Computed values

At the r2SCAN+rVV10 level, the ligand transfer Cl* + CH3COOH → CH3COO* + HCl, which hands CH3COO to a top Mg atom (originally bonded to 5 Cl) on MgCl2(10-14) facet (1.56 nm² slab cell) shows a O-Mg distance at the transition state (a bond that the reaction forms) of 1.97 Å, a H-Cl distance at the transition state (a bond that the reaction forms) of 1.30 Å, a H-O distance at the transition state (a bond that the reaction breaks) of 2.08 Å, a Cl-Mg distance at the transition state (a bond that the reaction breaks) of 2.79 Å and a lower bound on the transition state's imaginary frequency of 125 cm-1. According to r2SCAN+rVV10, a C atom (bonded to 2 H and C, and to Ge of the surface; one of 2 alike) of intact adsorbed C2H4 on bare Ge(100) in the p(2×2) buckled-dimer reconstruction (0.78 nm⁻² coverage) has a bond length C-H of 1.09 Å, a bond length C-C of 1.54 Å, a bond length C-Ge (to the surface) of 2.03 Å and a height above the adsorbate-free surface's top heavy atom of 1.5 Å. At the HSE06-D3(BJ) on r2SCAN+rVV10 geometries level, one HF molecule on suspended single-layer hexagonal BN containing a triangular four-atom vacancy, one N and its three neighbours removed, with 6 edge atoms each passivated by a single H (in the van der Waals well) shows a theoretical gap between the filled and empty levels at Γ (in a periodic sheet of 74 atoms) of 5.61 eV. At the r2SCAN with semicore states level, a Ga atom (bonded to 4 O at 1.83 to 1.87 Å) in amorphous Ga2O3 (defect-free, quenched sample 5) (remark: such values missed their lab check; a learned potential made the glass) shows a quadrupole coupling C_Q of ⁷¹Ga of -19.9 MHz. At the r2SCAN with a full core hole level, an O atom (of a hydroxyl; neighbours Ga at 1.85 Å (which has 4 O), Ga at 2.14 Å (5 O); H at 0.992 Å; 0.99 Å from the defect) at interstitial H (charge +1; as a hydroxyl; nearest metals Ga at 2.3 Å, Ga at 2.6 Å, In at 2.8 Å, In at 3.1 Å and In at 3.1 Å) in amorphous InGaZnO4 quenched at 3 K/ps (remark: such values missed their lab check; a learned potential made the glass) shows a shift of the onset of the O K-edge absorption (relative to the same atom without the defect) of 1.29 eV and a shift of the centroid of the O K-edge absorption (relative to the same atom without the defect) of 0.74 eV. According to r2SCAN+rVV10, the ligand transfer F* + B(OCH3)3 → OCH3* + BF(OCH3)2, which hands OCH3 to a top Si atom (originally bonded to 3 O and 1 F) on F-covered α-cristobalite SiO2(101), 4.9 F per nm² (1.63 nm² slab cell) (remark: this method missed its lab check on barriers) has an activation barrier (from the adsorbed state) of 0.77 eV, a transition-state energy (relative to the separated reactants) of 0.35 eV, a reverse barrier (from the adsorbed products) of 0.68 eV and an overall barrier (largest rise from any state to a later one, desorption included) of 0.77 eV. At the r²SCAN level, a 3H-decorated Si vacancy near the Si3N4/Si(001) interface (in the silicon, 3.8 Å away from interface 1) (remark: one site in one model; not checked against measurements) shows a binding energy (positive if bound) relative to 3 free H atoms (charge +1 before and after) of 9.13 eV. At the PBEsol on r2SCAN geometries level, vacancy-mediated gallium diffusion in tantalum hemicarbide (Ta2C) in P-3m1, No. 164 (on the Ta sublattice, in a pair with one Ta vacancy) (remark: the same calculation in r2SCAN missed its lab check) shows an activation energy of diffusion at a fixed vacancy concentration of 2.85 eV.